First-principles data

DFT (r2SCAN) run on tetragonal Mg₄Rh₅Ge(110) surface [P4/mmm, #123], 4.3-Å-thick slab finished: mean distance to the nearest neighbour = 2.588 Å, distance between the film's outermost nuclei = 2.785 Å, shortest distance between two atoms = 2.526 Å